Calculated properties

When the first intermediate in the aqueous cleavage of the Hf-O bond of Hf(OSiH3)2(OH)-OSiH3 (a cluster model of a silicate of Hf) by HF with H3O⁺ (3 further explicit waters, etchant at 1 mol/L, its parts already together, a path on which the metal first binds the new group; at this point: with the bond whole and a new group other than water on the metal) is calculated with B3LYP-D4/C-PCM, the hafnium–oxygen separation along the bond to the leaving group is 2.129 Å, the length of the new Hf-F bond is 2.005 Å and the ∠(new ligand–central atom–leaving group) is 167 deg.

We ran ωB97X-D3(BJ) on the protolytic elimination of CH$_3$OH from Hf(CH$_3$O)$_3$(OH) + H$_2$O to form Hf(CH$_3$O)$_2$(OH)$_2$ in the gas phase and found that its d(Hf–O) of the new bond in the first product is 1.94 Å, its MBO of the newly formed Hf–O bond in product 1 is 0.98, its q_Hf (Hirshfeld, product 1) is 0.88 e, its length of the new hydrogen–oxygen bond in the second reaction product is 0.96 Å and its Mayer bond index for the H-O bond formed in the second product is 0.98.

We ran B3LYP-D4/C-PCM on the second transition state in the aqueous cleavage of the Hf-O bond of Hf(OH)3-OTi(OH)3 (a cluster model of doped or mixed HfO2) by F⁻ (3 further explicit waters, etchant at 1 mol/L, a path on which the metal first binds the new group; at this point: Hf-O breaks) and found that its hafnium–oxygen separation along the bond to the leaving group is 2.897 Å and its imaginary frequency magnitude is 89 1/cm.

We ran B3LYP-D4/C-PCM on the TS1 structure on the aqueous-phase pathway for Hf–O scission of HfF$_3$-OHf(OH)$_3$ (a molecular model of HfO$_2$) by the HF$_2$⁻ anion (3 further explicit waters, etchant at 1 mol/L, a path on which the metal first binds the new group; at this point: Hf-F forms and H transfer) and found that its hafnium–oxygen separation along the bond to the leaving group is 2.137 Å, its imaginary frequency magnitude is 76 1/cm, its Hf-F distance (forming bond) is 3.317 Å and its attack angle relative to the bond to the leaving group is 72 deg.